DFT results

r²SCAN run on ordered SnSe0.5Te0.5, 2D sheet, -1.2% biaxial strain in its plane finished: electron affinity (EA) = 3.47 eV
LDA run on ordered GeSe0.5Te0.5, 2D sheet, -1.5% biaxial strain in its plane (remark: doubtful) finished: electron affinity (EA) = 3.73 eV
revTPSS run on SnInBiTe4, 2D sheet (remark: doubtful) finished: electron affinity (EA) = 4.84 eV